formula; space group; case; method; result
4H-SiC; P6_3mc, #186; Si self-interstitial, 4H polytype, charge +2, C3v symmetry, atom: the defect's Si, with 3 C and 6 Si as neighbours; r2SCAN; "on-site force constant along the stiffest axis (all other atoms fixed) 29.4 eV/Å²; intermediate principal value of the onsite force-constant tensor Φ_ii (all other atoms clamped) 29.3 eV/Å²; on-site IFC (softest axis, other atoms fixed) 23.5 eV/Å²"
diamond cubic Si; Fd-3m, #227; Au–O complex (Au_Si–O_i), charge +1, Cs symmetry, atom: the defect's O, with 2 Si as neighbours; r2SCAN; "on-site force constant along the stiffest axis (all other atoms fixed) 54.8 eV/Å²; intermediate principal value of the onsite force-constant tensor Φ_ii (all other atoms clamped) 3.14 eV/Å²; on-site IFC (softest axis, other atoms fixed) 1.45 eV/Å²"
polar orthorhombic HfO2; Pca2_1, #29; Al–Si complex (Al_Hf–Si_Hf), charge -3, C1 symmetry, atom: the defect's Si, with 3 O and 1 Hf as neighbours; r2SCAN; "on-site force constant along the stiffest axis (all other atoms fixed) 30.5 eV/Å²; intermediate principal value of the onsite force-constant tensor Φ_ii (all other atoms clamped) 25.5 eV/Å²; on-site IFC (softest axis, other atoms fixed) 18.7 eV/Å²"
α-Al2O3; R-3c, #167; Hf–H complex (Hf_Al–H_i), charge 0, C3 symmetry, atom: the defect's H, with 1 Hf, 1 Al and 3 O as neighbours; r2SCAN; "on-site force constant along the stiffest axis (all other atoms fixed) 20.2 eV/Å²; intermediate principal value of the onsite force-constant tensor Φ_ii (all other atoms clamped) 5.40 eV/Å²; on-site IFC (softest axis, other atoms fixed) 5.38 eV/Å²; ΔZPE (H − D, harmonic approximation) 85 meV"
α-quartz SiO2; P3_221, #154; N–Sn complex (N_O–Sn_Si), charge 0, C1 symmetry, atom: the defect's N, with 1 Si and 1 Sn as neighbours; r2SCAN; "on-site force constant along the stiffest axis (all other atoms fixed) 38.0 eV/Å²; intermediate principal value of the onsite force-constant tensor Φ_ii (all other atoms clamped) 11.2 eV/Å²; on-site IFC (softest axis, other atoms fixed) 3.12 eV/Å²"